CrB-type AlZr by DFT-r2SCAN (remark: not checked against measurements) => ρλ along the a axis at constant λ 7.31 ×10⁻¹⁶ Ω m², ρλ along the b axis at constant λ 22.2 ×10⁻¹⁶ Ω m², ρλ along the c axis at constant λ 20.9 ×10⁻¹⁶ Ω m², product of bulk resistivity and electron mean free path, averaged over current directions, with constant mean free path 13.1 ×10⁻¹⁶ Ω m²
tetragonal Be12Ti, crystal structure from r2SCAN by DFT-r2SCAN => ρλ along the a axis at constant λ 16.7 ×10⁻¹⁶ Ω m², ρλ along the c axis at constant λ 7.91 ×10⁻¹⁶ Ω m², resistivity scaling figure of merit ρλ (constant-λ approximation, from orientation-averaged σ) 12.2 ×10⁻¹⁶ Ω m²
Nb5Ge3B (space group No. 193), crystal structure from r2SCAN by DFT-PBEsol => ρλ along the a axis at constant λ 17.8 ×10⁻¹⁶ Ω m², ρλ along the c axis at constant λ 13.1 ×10⁻¹⁶ Ω m², resistivity scaling figure of merit ρλ (constant-λ approximation, from orientation-averaged σ) 15.9 ×10⁻¹⁶ Ω m²
Ni2LuSi2 (space group No. 139), crystal structure from r2SCAN by DFT-r2SCAN => ρλ along the a axis at constant λ 11.5 ×10⁻¹⁶ Ω m², ρλ along the c axis at constant λ 7.39 ×10⁻¹⁶ Ω m², resistivity scaling figure of merit ρλ (constant-λ approximation, from orientation-averaged σ) 9.71 ×10⁻¹⁶ Ω m²
Zr2Al4C5 (space group R-3m), r2SCAN structure by DFT-PBEsol => ρλ along the a axis at constant λ 25.2 ×10⁻¹⁶ Ω m², ρλ along the c axis at constant λ 130 ×10⁻¹⁶ Ω m², resistivity scaling figure of merit ρλ (constant-λ approximation, from orientation-averaged σ) 34.5 ×10⁻¹⁶ Ω m²
D022 Ga3Nb, crystal structure from r2SCAN by DFT-r2SCAN => ρλ along the a axis at constant λ 60.8 ×10⁻¹⁶ Ω m², ρλ along the c axis at constant λ 43.1 ×10⁻¹⁶ Ω m², resistivity scaling figure of merit ρλ (constant-λ approximation, from orientation-averaged σ) 53.5 ×10⁻¹⁶ Ω m²
Re3B (space group No. 63), structure optimized with r2SCAN, axes chosen so that b > c > a by DFT-HSE06 => ρλ along the a axis at constant λ 7.34 ×10⁻¹⁶ Ω m², ρλ along the b axis at constant λ 16.5 ×10⁻¹⁶ Ω m², ρλ along the c axis at constant λ 8.29 ×10⁻¹⁶ Ω m², resistivity scaling figure of merit ρλ (constant-λ approximation, from orientation-averaged σ) 9.45 ×10⁻¹⁶ Ω m²
Zr2Al (space group I4/mcm) by DFT-r2SCAN (remark: not checked against measurements) => ρλ along the a axis at constant λ 15.4 ×10⁻¹⁶ Ω m², ρλ along the c axis at constant λ 9.68 ×10⁻¹⁶ Ω m², product of bulk resistivity and electron mean free path, averaged over current directions, with constant mean free path 12.8 ×10⁻¹⁶ Ω m²
GaAu (space group No. 62), relaxed using the r2SCAN functional, b the shortest axis and c the longest by DFT-PBEsol => ρλ along the a axis at constant λ 9.46 ×10⁻¹⁶ Ω m², ρλ along the b axis at constant λ 14.9 ×10⁻¹⁶ Ω m², ρλ along the c axis at constant λ 18.3 ×10⁻¹⁶ Ω m², resistivity scaling figure of merit ρλ (constant-λ approximation, from orientation-averaged σ) 13.2 ×10⁻¹⁶ Ω m²
TiSb2 (space group No. 140), crystal structure from r2SCAN by DFT-r2SCAN => ρλ along the a axis at constant λ 82.0 ×10⁻¹⁶ Ω m², ρλ along the c axis at constant λ 59.7 ×10⁻¹⁶ Ω m², resistivity scaling figure of merit ρλ (constant-λ approximation, from orientation-averaged σ) 73.0 ×10⁻¹⁶ Ω m²
Sn5Sr3 (space group No. 63), relaxed using the r2SCAN functional, b the shortest axis and c the longest by DFT-HSE06 => ρλ along the a axis at constant λ 47.0 ×10⁻¹⁶ Ω m², ρλ along the b axis at constant λ 28.3 ×10⁻¹⁶ Ω m², ρλ along the c axis at constant λ 28.4 ×10⁻¹⁶ Ω m², resistivity scaling figure of merit ρλ (constant-λ approximation, from orientation-averaged σ) 32.7 ×10⁻¹⁶ Ω m²
Nb3SnS6 (space group No. 182), crystal structure from r2SCAN by LAK => ρλ along the a axis at constant λ 25.9 ×10⁻¹⁶ Ω m², ρλ along the c axis at constant λ 305 ×10⁻¹⁶ Ω m², resistivity scaling figure of merit ρλ (constant-λ approximation, from orientation-averaged σ) 37.3 ×10⁻¹⁶ Ω m²